{"formula": "Pb6S2SeTe3", "sg": "C2/m, No. 12", "xc": "PET-MAD-S 1.6 (machine-learned potential)", "remark": "without LO-TO splitting", "top zone-centre optical mode [1/cm]": 157}
{"formula": "(100)-oriented ScZrIn surface", "sg": "I4mm, No. 107", "case": "thickness t = 4.9 Å", "xc": "DFT-HSE06", "calculated energy gap [eV]": 0.0}
{"formula": "(110)-oriented Ni2Zr2Ge3 surface", "sg": "Cmcm, No. 63", "case": "thickness t = 7.6 Å", "xc": "DFT-HSE06", "workfunction [eV]": 3.5}
{"formula": "(001)-oriented BaAgSn surface", "sg": "P2_13, No. 198", "case": "thickness t = 14.5 Å", "xc": "DFT-r2SCAN", "remark": "doubtful: it includes the strain energy of another functional's geometry", "surface energy σ [J/m^2]": 0.6}
{"formula": "(100)-oriented KBiO2 surface", "sg": "C2/c, No. 15", "case": "thickness t = 15.9 Å", "xc": "DFT-HSE06", "calculated minimum direct band gap [eV]": 2.944}
{"formula": "VMnGaC", "sg": "P-3m1", "case": "neutral N interstitial, 32-atom cell", "xc": "DFT-r2SCAN", "electronic density of states near the Fermi level (within about 0.4 eV) [states/eV per atom]": 0.491, "spin polarization near E_F [%]": -23.30, "largest local spin magnetic moment μ_spin [μ_B]": 2.512}
{"formula": "RbNa2Ag3P2", "sg": "C2/m, No. 12", "xc": "DFT-r2SCAN", "c [Å]": 7.454, "ρ [g/cm^3]": 4.525, "avg. NN distance r_NN [Å]": 2.736, "average bond length from Rb to its 18 closest atoms [Å]": 3.663}
{"formula": "HfZrPd2Cu2Al2", "sg": "P-4m2, No. 115", "case": "Ga_Al (site 1 of 2), 1 out of 8", "xc": "DFT-HSE06", "electronic density of states near the Fermi level (within about 0.4 eV) [states/eV per atom]": 0.304}